Relaxed structures from a DFT study of interstitial H near the interface of HfO2 on Ge(001)

They can include metastable forms and reference structures, such as a clean host or a free molecule. Learned potentials proposed many of the starting structures, and made any amorphous part.

A periodic cell (Ge88H5Hf37O86, charge -1), relaxed in r2SCAN:
216
Lattice="11.3521 0 0 0 11.3521 0 -0.0988 -0.4446 27.7928" pbc="T T T"
Ge 11.032 8.89 0.427
Ge 0.435 2.523 0.479
Ge 8.207 5.546 0.525
Ge 5.941 7.994 0.482
Ge 2.73 0.117 0.579
Ge 3.407 4.996 0.646
Ge 8.724 0.064 0.654
Ge 5.182 3.2 0.681
H 1.487 7.165 1.643
Ge 9.851 7.055 1.686
Ge 7.082 9.855 1.742
Ge 4.332 6.868 1.906
Ge 1.258 10.045 1.893
Ge 4.267 1.365 1.986
Ge 10.119 1.454 2.036
Ge 1.525 4.143 1.961
Ge 6.982 4.124 2.052
Ge 2.349 8.027 2.688
Ge 11.26 5.575 3.191
Ge 8.495 8.44 3.242
Ge 5.613 11.149 3.3
Ge 8.508 2.744 3.365
Ge 0.021 -0.021 3.519
Ge 2.811 2.69 3.454
Ge 5.701 5.622 3.496
Ge 4.053 9.653 4.575
Ge 7.075 1.24 4.683
Ge 9.905 4.208 4.738
Ge 1.343 6.965 4.652
Ge 4.244 4.151 4.806
Ge 7.11 7.103 4.811
Ge 9.892 9.828 4.751
Ge 1.457 1.337 4.939
Ge 5.701 2.705 6.142
Ge 2.813 5.623 6.125
Ge 0.007 8.417 6.121
Ge 5.628 8.53 6.135
Ge 8.486 -0.099 6.164
Ge -0.018 2.806 6.211
Ge 8.525 5.647 6.183
Ge 2.939 11.209 6.175
Ge 4.243 7.04 7.543
Ge 4.291 1.327 7.608
Ge 9.901 1.339 7.581
Ge 1.43 4.23 7.6
Ge 7.094 4.171 7.552
Ge 9.961 7.037 7.609
Ge 1.427 9.836 7.552
Ge 7.09 9.854 7.602
Ge 5.639 5.586 8.949
Ge -0.01 -0.108 8.961
Ge 5.705 -0.081 9.03
Ge 2.868 2.785 8.989
Ge 8.514 2.788 9.001
Ge 0.013 5.618 9.029
Ge 2.801 8.407 8.992
Ge 8.545 8.477 9.02
Ge 1.414 1.329 10.332
Ge 7.081 7.011 10.331
Ge 7.12 1.36 10.428
Ge 9.975 4.172 10.43
Ge 4.235 9.831 10.374
Ge 4.248 4.212 10.456
Ge 1.38 7.042 10.484
Ge 9.965 9.881 10.497
Ge 2.81 -0.082 11.748
Ge 0.042 2.684 11.82
Ge 5.692 2.761 11.834
Ge 8.539 5.665 11.752
Ge 5.638 8.381 11.756
Ge 8.588 0.027 11.887
Ge 2.75 5.577 11.883
Ge 0.014 8.466 11.984
Ge 7.296 4.089 13.147
Ge 7.059 9.907 13.072
Ge 4.167 1.361 13.172
Ge 4.203 6.978 13.239
Ge 1.334 4.144 13.311
Ge 1.494 9.932 13.345
Ge 10.054 1.347 13.426
Ge 9.904 6.996 13.356
Ge 5.9 5.634 14.306
Ge 5.515 -0.181 14.441
Ge 8.194 8.357 14.545
Ge 9.133 3.289 14.624
Ge 10.825 5.095 14.551
Ge 3.195 8.736 14.633
Ge 2.63 2.544 14.683
O 6.767 7.216 14.712
Ge 0.273 0.084 14.909
O 4.398 9.995 15.25
O 1.487 1.345 15.536
H 6.324 0.485 15.572
O 5.842 5.192 16.024
H 11.273 5.354 15.976
O 3.542 2.85 16.125
O 2.586 8.459 16.233
O 8.726 3.003 16.335
O 7.99 8.804 16.257
O 10.884 10.795 16.341
O 2.994 5.633 16.36
O 8.456 5.922 16.68
Hf 6.568 7.106 16.862
O 0.006 7.913 17.021
O 4.942 8.046 17.212
O 4.309 0.534 17.336
Hf 1.824 6.904 17.432
O 8.071 0.493 17.487
O 5.776 3.016 17.503
Hf 7.488 4.169 17.478
Hf 3.976 4.401 17.547
O 2.068 10.646 17.539
Hf 4.005 9.798 17.567
Hf 2.41 1.31 17.713
O 0.248 5.649 17.932
Hf 6.192 1.089 17.954
Hf 0.237 9.712 18.042
O 2.187 3.333 18.106
Hf 9.815 6.714 18.2
Hf 8.16 9.816 18.152
O 6.095 10.268 18.181
O 5.825 5.609 18.371
Hf 9.72 1.554 18.506
O 7.593 7.699 18.53
O 0.484 1.21 18.572
O 9.845 8.619 18.832
O 9.846 10.899 18.849
O 2.797 5.677 18.894
O 1.865 8.331 18.898
O 8.024 2.705 18.987
O 10.445 3.479 18.973
O 8.31 5.246 18.978
Hf 0.892 4.269 19.295
O 3.946 9.89 19.583
O 2.87 1.124 19.749
O 5.745 0.96 19.855
O 4.239 3.757 19.857
Hf 6.768 6.431 19.939
O 0.581 10.219 20.062
O 7.739 10.177 20.126
O 10.221 6.145 20.184
Hf 9.053 4.019 20.48
O 5.947 8.155 20.508
O 10.07 1.381 20.605
Hf 5.74 10.234 20.589
Hf 0.985 0.861 20.663
O 1.248 2.879 20.828
Hf 3.399 5.434 20.849
Hf 2.413 9.105 20.759
Hf 4.422 2.082 20.885
O 1.242 5.451 21.012
Hf 9.569 10.406 20.96
O 7.835 5.429 21.346
O 3.339 7.359 21.334
O 5.358 5.78 21.483
O 10.455 3.931 21.919
Hf 10.99 6.749 21.939
O 9.541 8.586 21.897
O 4.171 9.55 22.046
O 2.018 10.85 21.992
O 8.06 3.015 22.066
O 0.899 8.331 22.142
O 5.431 0.327 22.217
O 8.368 0.148 22.347
O 10.906 -0.123 22.364
Hf 5.161 7.764 22.409
O 3.217 1.753 22.472
O 5.346 3.139 22.477
O 3.045 4.39 22.528
Hf 1.02 3.894 22.634
Hf 9.676 1.849 22.747
O 6.747 9.232 22.703
Hf 6.761 4.497 22.783
Hf 3.653 -0.116 23.302
O 0.359 2.056 23.399
O 9.552 6.448 23.355
O 6.782 6.713 23.372
O 0.661 5.729 23.531
Hf 0.604 9.891 23.459
Hf 8.388 8.212 23.633
Hf 6.815 -0.167 23.732
Hf 3.873 3.202 23.965
O 4.609 7.494 24.332
O 2.442 9.877 24.31
O 9.564 3.409 24.426
O 10.331 9.074 24.431
O 9.263 0.984 24.604
O 5.017 10.437 24.616
O 6.706 1.652 24.726
O 1.889 3.689 24.659
O 7.406 4.553 24.736
O 4.928 4.738 24.717
O 3.13 1.396 24.913
O 7.967 9.891 24.878
O 0.286 -0.129 25.141
Hf 9.396 5.388 25.068
Hf 1.153 1.726 25.254
Hf 6.107 6.321 25.293
Hf 1.477 5.728 25.456
O 8.148 7.015 25.454
Hf 8.249 2.461 25.631
Hf 3.692 8.883 25.568
Hf 9.704 10.642 25.586
O 2.211 7.524 25.705
O 11.025 5.732 26.166
O 11.193 2.49 26.642
O 5.271 7.841 26.641
O 8.652 4.127 26.949
O 2.651 4.91 26.885
H 0.218 8.047 26.898
O 8.486 0.634 26.977
H 5.599 2.333 27.081
O 3.394 9.979 27.227
O 1.619 0.953 27.544
O 6.734 6.071 27.579
O 9.776 9.788 27.552

A periodic cell (Ge88H5Hf37O86, charge -1), relaxed in r2SCAN:
216
Lattice="11.3521 0 0 0 11.3521 0 -0.0988 -0.4446 27.7928" pbc="T T T"
Ge 11.015 8.827 0.406
Ge 0.369 2.519 0.472
Ge 8.182 5.522 0.52
Ge 5.875 7.918 0.507
Ge 2.645 0.109 0.562
Ge 8.711 0.02 0.655
Ge 5.142 3.194 0.664
Ge 3.337 4.956 0.653
Ge 9.839 7.031 1.683
Ge 7.061 9.812 1.724
Ge 4.257 6.802 1.943
H 4.069 9.615 1.864
Ge 1.224 9.977 1.885
Ge 4.213 1.358 1.955
Ge 10.086 1.423 2.039
Ge 1.469 4.127 1.968
Ge 6.956 4.096 2.043
Ge 3.118 8.759 2.855
Ge 0.018 5.705 3.204
Ge 8.491 8.438 3.238
Ge 5.706 11.258 3.25
Ge 8.539 2.787 3.362
Ge 2.794 2.689 3.451
Ge 5.663 5.564 3.495
Ge 11.331 11.278 3.501
Ge 1.545 7.18 4.542
Ge 7.114 1.301 4.709
Ge 9.959 4.282 4.699
Ge 4.273 9.886 4.731
Ge 4.206 4.138 4.844
Ge 7.094 7.066 4.77
Ge 9.876 9.796 4.782
Ge 1.414 1.321 4.896
Ge 2.738 5.632 6.094
Ge 0.005 8.349 6.093
Ge 5.684 2.706 6.159
Ge 11.32 2.81 6.185
Ge 8.521 5.644 6.168
Ge 5.641 8.448 6.181
Ge 2.851 11.23 6.232
Ge 8.477 11.249 6.17
Ge 7.088 4.172 7.55
Ge 4.187 6.989 7.547
Ge 4.282 1.319 7.622
Ge 9.892 1.343 7.574
Ge 1.419 4.214 7.593
Ge 9.939 7.034 7.61
Ge 1.365 9.788 7.559
Ge 7.077 9.852 7.608
Ge -0.031 -0.112 8.961
Ge 5.68 -0.102 9.041
Ge 2.843 2.77 8.992
Ge 8.499 2.781 8.998
Ge -0.011 5.597 9.018
Ge 5.626 5.577 8.95
Ge 2.778 8.392 8.995
Ge 8.522 8.464 9.025
Ge 1.397 1.313 10.336
Ge 7.057 7.005 10.337
Ge 7.103 1.35 10.423
Ge 9.958 4.161 10.431
Ge 4.208 9.811 10.382
Ge 4.233 4.197 10.451
Ge 1.354 7.021 10.478
Ge 9.941 9.876 10.494
Ge 8.519 5.655 11.749
Ge 2.788 -0.097 11.753
Ge 0.023 2.671 11.82
Ge 5.673 2.748 11.831
Ge 5.613 8.367 11.763
Ge 8.566 0.018 11.888
Ge 2.731 5.562 11.879
Ge -0.01 8.453 11.977
Ge 7.277 4.077 13.141
Ge 7.038 9.896 13.071
Ge 4.147 1.349 13.17
Ge 4.181 6.963 13.242
Ge 1.315 4.131 13.309
Ge 1.47 9.917 13.345
Ge 10.035 1.336 13.425
Ge 9.884 6.985 13.354
Ge 5.883 5.621 14.303
Ge 5.495 -0.191 14.438
Ge 10.807 5.084 14.547
Ge 8.176 8.347 14.543
Ge 9.113 3.279 14.617
Ge 3.171 8.722 14.633
Ge 2.612 2.533 14.683
O 6.75 7.204 14.708
Ge 0.254 0.072 14.909
O 4.374 9.986 15.242
O 1.469 1.332 15.533
H 6.304 0.471 15.571
O 5.831 5.178 16.021
H 11.254 5.342 15.973
O 3.523 2.838 16.125
O 2.569 8.449 16.236
O 8.702 2.993 16.326
O 7.973 8.794 16.254
O 10.867 10.784 16.342
O 2.981 5.623 16.359
O 8.442 5.912 16.674
Hf 6.552 7.095 16.859
O -0.01 7.899 17.017
O 4.93 8.041 17.202
O 4.297 0.525 17.334
Hf 1.808 6.892 17.432
O 8.058 0.48 17.485
O 5.756 3.006 17.504
Hf 7.469 4.158 17.471
Hf 3.96 4.39 17.549
O 2.054 10.636 17.537
Hf 3.991 9.791 17.561
Hf 2.398 1.3 17.715
O 0.233 5.634 17.925
Hf 6.181 1.081 17.957
Hf 0.222 9.7 18.041
O 2.173 3.322 18.108
Hf 9.799 6.701 18.192
Hf 8.145 9.804 18.152
O 6.08 10.259 18.184
O 5.806 5.601 18.367
Hf 9.706 1.539 18.505
O 7.576 7.688 18.527
O 0.469 1.2 18.571
O 9.829 8.606 18.825
O 9.831 10.885 18.85
O 2.781 5.667 18.895
O 1.845 8.318 18.898
O 8.005 2.691 18.978
O 10.428 3.466 18.968
O 8.29 5.233 18.971
Hf 0.873 4.258 19.294
O 3.93 9.877 19.576
O 2.858 1.116 19.749
O 5.729 0.951 19.856
O 4.225 3.748 19.866
Hf 6.75 6.421 19.936
O 0.567 10.208 20.058
O 7.723 10.17 20.128
O 10.205 6.13 20.175
Hf 9.034 4.007 20.472
O 5.934 8.146 20.507
O 10.051 1.37 20.604
Hf 5.722 10.226 20.583
Hf 0.971 0.85 20.661
O 1.229 2.868 20.827
Hf 2.399 9.095 20.755
Hf 4.41 2.074 20.894
Hf 3.381 5.424 20.851
O 1.224 5.439 21.009
Hf 9.553 10.398 20.962
O 7.823 5.422 21.34
O 3.324 7.349 21.334
O 5.342 5.77 21.48
O 10.436 3.919 21.913
Hf 10.969 6.739 21.932
O 9.526 8.576 21.894
O 4.162 9.544 22.037
O 2.006 10.84 21.982
O 8.039 3.005 22.054
O 0.882 8.317 22.13
O 5.416 0.322 22.218
O 10.896 -0.133 22.359
O 8.356 0.14 22.355
Hf 5.146 7.755 22.407
O 3.196 1.747 22.47
O 5.326 3.134 22.496
O 3.023 4.388 22.536
Hf 0.997 3.883 22.633
Hf 9.657 1.838 22.745
O 6.734 9.221 22.705
Hf 6.753 4.489 22.778
Hf 3.637 -0.124 23.299
O 9.53 6.434 23.349
O 0.34 2.047 23.401
O 6.761 6.704 23.369
Hf 0.593 9.875 23.45
O 0.637 5.719 23.522
Hf 8.37 8.2 23.632
Hf 6.794 -0.186 23.735
Hf 3.845 3.201 23.974
O 4.595 7.489 24.331
O 2.436 9.847 24.276
O 9.533 3.401 24.413
O 10.325 9.053 24.427
O 9.301 0.966 24.612
O 5.001 10.431 24.615
O 6.735 1.625 24.741
O 1.859 3.683 24.67
O 7.376 4.561 24.73
O 4.884 4.728 24.759
O 3.102 1.389 24.909
O 7.965 9.883 24.876
O 0.295 -0.157 25.143
Hf 9.361 5.38 25.062
Hf 1.125 1.714 25.26
Hf 6.08 6.309 25.297
Hf 1.446 5.724 25.447
O 8.128 7.014 25.45
Hf 3.665 8.873 25.568
Hf 9.709 10.616 25.587
Hf 8.278 2.42 25.651
O 2.176 7.521 25.692
O 10.994 5.726 26.158
O 11.111 2.461 26.63
O 5.214 7.81 26.668
O 8.636 4.107 26.947
O 2.595 4.936 26.905
H 0.232 8.033 26.88
O 8.488 0.591 26.979
H 5.542 2.352 27.053
O 3.295 10.04 27.146
O 1.59 1.002 27.538
O 6.722 6.047 27.559
O 9.798 9.763 27.563

A periodic cell (Ge88H5Hf37O86, charge +1), relaxed in r2SCAN:
216
Lattice="11.3521 0 0 0 11.3521 0 -0.0988 -0.4446 27.7928" pbc="T T T"
Ge 5.668 7.658 0.44
Ge 11.075 8.868 0.387
Ge 0.475 2.501 0.479
Ge 8.207 5.502 0.512
Ge 2.741 0.042 0.592
Ge 8.846 0.142 0.662
Ge 5.181 3.243 0.673
Ge 3.352 4.989 0.652
H 6.579 9.105 0.852
Ge 9.845 7.077 1.628
Ge 4.232 1.404 1.949
Ge 1.323 9.929 1.936
Ge 1.511 4.133 1.983
Ge 7.288 10.086 1.972
Ge 10.188 1.494 2.086
Ge 6.991 4.111 2.063
Ge 4.154 6.82 2.108
Ge 11.31 5.661 3.155
Ge 5.666 -0.015 3.318
Ge 8.56 8.427 3.292
Ge 2.772 8.475 3.305
Ge 8.552 2.785 3.391
Ge 2.822 2.707 3.475
Ge 5.711 5.582 3.533
Ge 0.055 11.287 3.506
Ge 9.955 4.275 4.739
Ge 1.378 6.999 4.695
Ge 4.259 9.87 4.732
Ge 7.134 1.325 4.774
Ge 7.123 7.088 4.81
Ge 9.928 9.835 4.795
Ge 1.445 1.342 4.922
Ge 4.25 4.14 4.855
Ge 2.882 -0.097 6.248
Ge 8.509 -0.097 6.198
Ge 5.713 2.734 6.21
Ge -0.013 2.816 6.21
Ge 2.803 5.601 6.159
Ge 8.54 5.657 6.202
Ge 0.004 8.407 6.171
Ge 5.666 8.473 6.197
Ge 4.311 1.331 7.649
Ge 9.912 1.357 7.601
Ge 1.428 4.213 7.628
Ge 7.113 4.193 7.592
Ge 4.217 7.024 7.577
Ge 9.954 7.036 7.648
Ge 1.418 9.817 7.598
Ge 7.1 9.868 7.631
Ge -0.011 -0.098 8.983
Ge 2.866 2.776 9.017
Ge 8.521 2.792 9.026
Ge 0.01 5.608 9.049
Ge 5.646 5.595 8.979
Ge 2.803 8.406 9.031
Ge 8.538 8.473 9.05
Ge 5.707 -0.088 9.065
Ge 1.416 1.324 10.358
Ge 7.125 1.362 10.445
Ge 7.077 7.015 10.366
Ge 4.238 9.826 10.404
Ge 4.251 4.21 10.472
Ge 9.977 4.171 10.455
Ge 1.372 7.033 10.502
Ge 9.96 9.886 10.512
Ge 2.809 -0.087 11.765
Ge 0.042 2.684 11.835
Ge 5.693 2.757 11.849
Ge 8.54 5.66 11.772
Ge 5.634 8.38 11.785
Ge 8.583 0.027 11.904
Ge 2.745 5.57 11.894
Ge 0.003 8.46 11.994
Ge 7.056 9.907 13.087
Ge 4.165 1.359 13.179
Ge 7.299 4.079 13.161
Ge 4.195 6.968 13.249
Ge 1.328 4.146 13.324
Ge 1.488 9.922 13.346
Ge 10.054 1.344 13.429
Ge 9.9 6.991 13.374
Ge 5.895 5.625 14.302
Ge 5.504 -0.186 14.449
Ge 8.186 8.347 14.549
Ge 9.138 3.279 14.637
Ge 10.821 5.091 14.569
Ge 3.181 8.722 14.634
Ge 2.623 2.542 14.679
O 6.755 7.211 14.699
Ge 0.268 0.076 14.901
O 4.377 9.989 15.236
O 1.478 1.34 15.519
H 6.317 0.471 15.578
O 5.824 5.182 16.014
H 11.268 5.342 15.997
O 3.536 2.846 16.116
O 2.556 8.455 16.226
O 8.739 2.981 16.347
O 2.969 5.632 16.349
O 7.98 8.793 16.254
O 10.864 10.794 16.323
O 8.436 5.91 16.66
Hf 6.546 7.097 16.854
O -0.035 7.91 17.016
O 4.926 8.05 17.184
O 4.29 0.524 17.32
Hf 1.792 6.897 17.423
O 8.04 0.481 17.46
O 5.76 3.012 17.491
Hf 7.472 4.161 17.46
Hf 3.953 4.398 17.537
O 2.044 10.64 17.529
Hf 3.98 9.794 17.558
Hf 2.389 1.304 17.698
Hf 6.171 1.086 17.94
O 0.217 5.645 17.922
Hf 0.211 9.709 18.03
O 2.159 3.327 18.085
Hf 8.135 9.81 18.142
Hf 9.786 6.72 18.194
O 6.071 10.259 18.194
O 5.801 5.608 18.357
Hf 9.696 1.548 18.462
O 7.581 7.685 18.517
O 0.465 1.201 18.556
O 9.824 10.897 18.808
O 2.763 5.672 18.883
O 1.832 8.327 18.887
O 9.825 8.619 18.858
O 8.003 2.687 18.973
O 10.425 3.465 18.956
O 8.287 5.231 18.962
Hf 0.867 4.262 19.279
O 3.919 9.88 19.57
O 2.848 1.114 19.73
O 5.724 0.958 19.842
O 4.209 3.753 19.832
Hf 6.75 6.415 19.924
O 0.533 10.21 20.059
O 7.729 10.174 20.119
O 10.19 6.135 20.172
Hf 9.029 3.992 20.456
O 5.939 8.149 20.493
Hf 0.963 0.858 20.639
O 10.054 1.358 20.584
Hf 5.724 10.229 20.557
Hf 2.388 9.093 20.742
O 1.235 2.875 20.813
Hf 3.372 5.426 20.833
Hf 4.394 2.076 20.852
Hf 9.573 10.382 20.921
O 1.21 5.446 21.008
O 7.81 5.396 21.326
O 3.319 7.351 21.317
O 5.335 5.769 21.461
O 10.43 3.899 21.896
Hf 10.956 6.75 21.916
O 9.528 8.574 21.893
O 4.153 9.537 22.029
O 1.995 10.837 21.973
O 8.042 2.985 22.062
O 0.882 8.318 22.133
O 5.419 0.308 22.203
O 8.355 0.124 22.341
O 10.88 -0.136 22.355
O 5.321 3.123 22.442
Hf 5.145 7.752 22.377
O 3.202 1.738 22.453
O 3.015 4.384 22.517
Hf 0.988 3.891 22.614
Hf 9.664 1.816 22.709
O 6.735 9.211 22.707
Hf 6.744 4.465 22.756
Hf 3.638 -0.133 23.267
O 9.516 6.444 23.335
O 6.767 6.687 23.347
O 0.355 2.04 23.369
Hf 0.579 9.878 23.438
O 0.6 5.713 23.532
Hf 8.368 8.211 23.622
Hf 6.801 -0.181 23.706
Hf 3.849 3.18 23.929
O 4.599 7.493 24.31
O 2.412 9.885 24.299
O 9.591 3.409 24.423
O 10.309 9.065 24.431
O 9.246 0.984 24.594
O 4.984 10.412 24.606
O 6.681 1.636 24.713
O 1.874 3.695 24.663
O 7.415 4.51 24.719
O 4.932 4.705 24.675
O 3.103 1.389 24.898
O 7.948 9.884 24.884
Hf 9.401 5.386 25.035
O 0.266 -0.133 25.131
Hf 1.136 1.721 25.208
Hf 6.09 6.281 25.235
Hf 1.444 5.732 25.426
O 8.113 6.98 25.46
Hf 3.663 8.881 25.516
Hf 8.225 2.484 25.577
O 2.153 7.538 25.642
Hf 9.688 10.643 25.565
O 11.007 5.747 26.177
O 5.138 7.688 26.638
O 11.248 2.496 26.66
O 2.669 5.011 26.904
H 0.288 8.086 26.853
O 8.501 0.635 26.983
H 5.55 2.419 27.047
O 8.657 4.093 26.955
O 3.421 9.918 27.245
O 1.61 0.876 27.598
O 6.657 5.934 27.566
O 9.854 9.818 27.587

A periodic cell (Ge88H5Hf37O86, charge -1), relaxed in r2SCAN:
216
Lattice="11.3521 0 0 0 11.3521 0 -0.0988 -0.4446 27.7928" pbc="T T T"
Ge 7.953 5.381 0.314
Ge 10.961 8.826 0.428
Ge 0.503 2.505 0.451
Ge 3.424 5.076 0.579
Ge 5.931 8.276 0.598
Ge 2.699 0.008 0.657
Ge 8.713 0.129 0.679
Ge 5.135 3.241 0.714
H 7.298 7.56 0.7
Ge 9.628 7.026 1.546
Ge 6.975 10.104 1.815
Ge 1.512 4.232 1.883
Ge 4.272 7.015 1.874
Ge 1.254 9.892 1.949
Ge 4.149 1.438 1.994
Ge 10.131 1.516 2.01
Ge 6.934 4.125 2.092
Ge 11.234 5.696 3.071
Ge 2.766 8.435 3.24
Ge 8.41 8.528 3.178
Ge 5.618 0.063 3.338
Ge 2.742 2.795 3.445
Ge 8.529 2.81 3.376
Ge 5.629 5.685 3.445
Ge -0.011 -0.028 3.466
Ge 1.324 7.021 4.635
Ge 9.927 4.314 4.706
Ge 4.198 9.901 4.689
Ge 9.836 9.863 4.721
Ge 7.083 1.383 4.774
Ge 4.204 4.219 4.799
Ge 7.07 7.146 4.751
Ge 1.383 1.392 4.882
Ge 2.741 5.64 6.127
Ge 11.298 8.449 6.1
Ge 2.832 -0.053 6.205
Ge 8.456 -0.064 6.17
Ge 5.662 2.814 6.176
Ge 11.289 2.855 6.194
Ge 8.491 5.709 6.152
Ge 5.613 8.513 6.163
Ge 4.165 7.062 7.543
Ge 1.36 9.861 7.55
Ge 4.267 1.382 7.611
Ge 9.858 1.391 7.574
Ge 1.383 4.252 7.614
Ge 7.066 4.253 7.566
Ge 9.913 7.083 7.607
Ge 7.049 9.904 7.611
Ge 11.294 -0.058 8.956
Ge 5.667 -0.036 9.046
Ge 2.827 2.816 9.001
Ge 8.47 2.833 8.998
Ge 5.599 5.647 8.961
Ge 11.313 5.656 9.033
Ge 2.753 8.447 8.99
Ge 8.5 8.515 9.03
Ge 1.371 1.36 10.335
Ge 7.095 1.406 10.445
Ge 9.924 4.204 10.434
Ge 7.038 7.058 10.351
Ge 4.194 9.857 10.372
Ge 4.219 4.248 10.461
Ge 1.339 7.082 10.487
Ge 9.928 9.931 10.501
Ge 2.759 -0.067 11.733
Ge 0.002 2.726 11.818
Ge 8.479 5.681 11.762
Ge 5.606 8.432 11.774
Ge 8.57 0.072 11.917
Ge 5.657 2.794 11.853
Ge 2.712 5.612 11.883
Ge -0.024 8.514 11.992
Ge 4.114 1.366 13.138
Ge 7.034 9.952 13.101
Ge 7.243 4.124 13.195
Ge 4.165 7.02 13.238
Ge 1.298 4.172 13.306
Ge 9.864 7.021 13.333
Ge 1.455 9.99 13.373
Ge 10.051 1.401 13.461
Ge 5.838 5.68 14.339
Ge 5.477 -0.13 14.45
Ge 10.8 5.141 14.546
Ge 8.172 8.367 14.541
Ge 2.647 2.599 14.646
Ge 3.172 8.783 14.624
Ge 9.112 3.336 14.653
O 6.735 7.252 14.747
Ge 0.304 0.179 14.986
O 4.396 10.015 15.265
H 6.265 0.595 15.555
O 1.562 1.411 15.605
O 3.824 3.141 15.769
H 11.251 5.434 15.964
O 5.788 5.266 16.061
O 2.582 8.485 16.219
O 2.975 5.704 16.277
O 8.079 8.783 16.265
O 8.757 3.029 16.364
O 10.901 10.9 16.426
O 8.435 5.925 16.713
Hf 6.584 7.123 16.907
O -0.004 7.973 17.089
O 4.905 7.991 17.291
O 4.269 0.607 17.385
Hf 4.039 4.438 17.383
Hf 1.851 6.931 17.42
O 8.11 0.546 17.518
O 5.833 3.017 17.473
Hf 7.527 4.179 17.545
O 2.085 10.602 17.547
Hf 4.057 9.784 17.578
Hf 2.363 1.222 17.887
O 2.273 3.279 17.886
O 0.277 5.674 17.903
O 6.129 10.294 17.864
Hf 6.183 1.088 17.957
Hf 0.259 9.758 18.104
Hf 8.166 9.875 18.103
Hf 9.838 6.778 18.219
O 5.899 5.597 18.41
Hf 9.72 1.597 18.558
O 7.624 7.719 18.554
O 0.457 1.212 18.665
O 2.854 5.628 18.794
O 10.49 3.538 18.931
O 1.928 8.32 18.917
O 9.846 8.703 18.923
O 8.046 2.735 19.042
O 8.379 5.256 19.033
O 9.821 10.968 19.007
Hf 1 4.226 19.15
O 4.04 9.866 19.62
O 4.233 3.675 19.805
O 5.745 0.859 19.867
O 2.825 1.046 19.86
Hf 6.833 6.431 19.987
O 10.262 6.285 20.133
O 7.643 10.095 20.054
O 0.716 10.253 20.059
Hf 9.158 4.03 20.521
O 5.951 8.11 20.591
O 10.08 1.656 20.692
O 1.251 2.892 20.737
Hf 0.896 0.868 20.836
Hf 3.449 5.398 20.762
Hf 2.428 9.084 20.775
Hf 5.738 10.184 20.766
Hf 4.426 2.03 20.861
O 1.332 5.417 20.882
Hf 9.456 10.148 20.96
O 3.349 7.31 21.329
O 7.878 5.401 21.395
O 5.388 5.731 21.485
O 10.537 4.391 21.948
O 9.407 8.394 21.931
Hf 10.965 6.636 21.957
O 8.159 3.003 22.112
O 0.843 8.318 22.111
O 4.118 9.482 22.126
O 1.963 10.828 22.116
O 8.283 0.009 22.243
O 10.799 -0.268 22.263
O 5.426 0.246 22.314
O 5.398 3.035 22.403
O 3.112 4.31 22.425
O 3.239 1.687 22.472
Hf 1.073 3.926 22.513
Hf 5.128 7.673 22.476
Hf 9.567 1.657 22.731
Hf 6.735 4.455 22.786
O 6.699 9.176 22.764
O 0.345 1.988 23.115
Hf 3.63 -0.177 23.381
O 6.791 6.646 23.435
O 0.886 5.799 23.47
O 9.626 6.384 23.504
Hf 0.589 9.825 23.466
Hf 8.352 8.058 23.728
Hf 6.819 -0.252 23.827
Hf 3.899 3.118 23.891
O 4.557 7.404 24.398
O 2.392 9.814 24.412
O 8.887 0.751 24.512
O 9.639 3.14 24.462
O 1.872 3.635 24.525
O 5.021 4.664 24.481
O 10.305 9.017 24.455
O 7.482 4.346 24.689
O 4.996 10.364 24.689
O 6.475 1.604 24.751
O 3.039 1.333 24.902
O 0.119 -0.064 25.028
O 7.905 9.704 24.975
Hf 1.079 1.75 25.084
Hf 9.429 5.2 25.112
Hf 1.546 5.71 25.398
Hf 6.082 6.176 25.393
Hf 8.097 2.394 25.568
O 8.144 6.782 25.574
Hf 3.714 8.825 25.641
Hf 9.63 10.557 25.6
O 2.216 7.487 25.857
O 11.105 5.598 26.116
O 0.008 2.513 26.607
O 2.836 4.809 26.722
O 5.382 7.826 26.681
O 8.732 3.913 26.944
H 0.177 8.067 26.886
O 8.452 0.614 26.958
H 5.524 2.355 27.113
O 6.365 5.299 27.214
O 3.454 9.909 27.33
O 1.548 0.782 27.615
O 9.765 9.804 27.609
